Calculations on the nearest metal to an H on metal at an O vacancy holding two H (charge +2) in amorphous InGaZnO4 (cooled at 3 K/ps) with HSE06 ΔSCF on r2SCAN geometries (remark: not checked against measurements; a learned potential made the glass; without the cell's charged background, about 0.2 eV higher per unit of positive charge; some sites include a lasting rearrangement of the glass) yield a Ga 2p ⟨ΔEb⟩ over 5 Ga sites (zero at the mean Ga binding energy of the film without defects) of 0.24 eV, a Ga 2p binding energy minus its mean value in the defect-free film (minimum over 5 Ga sites) of -0.04 eV and a Ga 2p binding energy minus its mean over Ga atoms in the defect-free film, highest of 5 sites where the atom in question is Ga of 0.50 eV.